Computed values

Calculations on orthorhombic IrCu [Fddd] with GGA-PBEsol yield a density of states within about 0.4 eV of the Fermi level of 0.936 states/eV per atom, a shear modulus (Hill average) of 94.53 GPa, a Young's modulus (Hill average) of 254.0 GPa, a Poisson's ratio (Hill average) of 0.344, a longitudinal speed of sound in a polycrystal of 4.894 km/s and a transverse speed of sound in a polycrystal of 2.389 km/s.
Calculations on Pd7In3 [C2/m] with vdW-DF-C09 yield a density of states within about 0.4 eV of the Fermi level of 0.340 states/eV per atom.